Simulation summary

Crystal, Space group, System, Method, Remark, Formation energy [eV]
Cr2GaSe4, Fd-3m, "neutral Se interstitial, 28-atom cell, from the pure elements", LDA, doubtful: it includes the strain energy of another functional's geometry, 1.81
NaSrCuF6, "P312, No. 149", "neutral Cu self-interstitial, 27-atom cell, from the pure elements", HSE06, doubtful: it includes the strain energy of another functional's geometry, -2.72
Bi2Sb2S3, R-3m, "neutral S-on-Sb antisite, 28-atom cell, from the pure elements", SG4, doubtful: it includes the strain energy of another functional's geometry, 0.07
ScGeNbO6, "P42nm, No. 102", "neutral Ge-site vacancy, 36-atom cell, from the pure elements", SevenNet-l3i5 (machine-learned potential), -, 10.07
Ge2Si3C3, Pm, "neutral Si-on-Ge antisite (site 2 of 2), 32-atom cell, from the pure elements", rev-vdW-DF2, doubtful: it includes the strain energy of another functional's geometry, -0.33
ordered Hf0.75Zr0.25Sb0.5As0.5, "P3m1, No. 156", "neutral antisite Hf on the Zr sublattice, 32-atom cell, from the pure elements", PET-OMat-S (machine-learned potential), -, 0.41
4H-GeC, "P63mc, No. 186", "neutral Ge-site vacancy (site 1 of 2), 32-atom cell, Ge-rich", LDA, doubtful: it includes the strain energy of another functional's geometry, 6.72
Pb4S3Se, Cmmm, "neutral Pb vacancy (site 2 of 4), 32-atom cell, from the pure elements", LDA, doubtful: it includes the strain energy of another functional's geometry, 2.89
ordered Ga0.5Al0.5P, "P21/m, No. 11", "neutral antisite P on the Ga sublattice, 32-atom cell, from the pure elements", r²SCAN, -, 2.10
ordered W0.75Mo0.25Se0.25Te1.75, "P3m1, No. 156", "neutral W-site vacancy (site 2 of 3), 36-atom cell, from the pure elements", r²SCAN, doubtful: it includes the strain energy of another functional's geometry, 3.07
HfNbTi2O8, "Immm, No. 71", "neutral antisite Hf on the Ti sublattice, 36-atom cell, from the pure elements", HSE06, doubtful: it includes the strain energy of another functional's geometry, -1.19
Sc2ZrGaN, P4/mmm, "neutral N interstitial, 40-atom cell, from the pure elements", HSE06, doubtful: it includes the strain energy of another functional's geometry, -1.57